Simulation summary

Compound & Case & Theory & Remark & Result \\
\hline
bare Pt(111) surface & one impact of a neutral 4 eV Xe atom, target at 0 K, bombarded at 45° to the normal, line of incidence 1.31 and 1.61 Å from two Pt atoms in the top surface plane, depth zero at the highest host atom, negative on the vacuum side & r²SCAN molecular dynamics & one trajectory, not a mean & projectile–nearest-atom separation at 161 fs 2.47 angstrom; projectile–nearest-atom separation at 173 fs 2.48 angstrom; projectile–nearest-atom separation at 245 fs 3.28 angstrom; projectile–nearest-atom separation at 305 fs 3.58 angstrom; projectile–nearest-atom separation at 335 fs 3.86 angstrom; projectile–nearest-atom separation at 407 fs 4.81 angstrom \\
H-terminated Si(100)-(2×1) (one H per dimer atom) & one impact of a neutral 25 eV He atom, incident along the normal, on a line that passes 1.92 Å from Si 1.2 Å below the top and 0.14 Å from Si 2.5 Å below the top, slab at 0 K, depths below the host's highest atom, negative above it & r²SCAN molecular dynamics & the pseudopotentials make the closest collision's repulsion too low; one trajectory, not a mean & projectile–nearest-atom separation at 0.4 fs 2.86 angstrom; projectile–nearest-atom separation at 2.2 fs 2.73 angstrom; projectile–nearest-atom separation at 4.1 fs 2.74 angstrom; projectile–nearest-atom separation at 6 fs 2.50 angstrom; projectile–nearest-atom separation at 7.9 fs 2.15 angstrom; projectile–nearest-atom separation at 9.9 fs 1.53 angstrom \\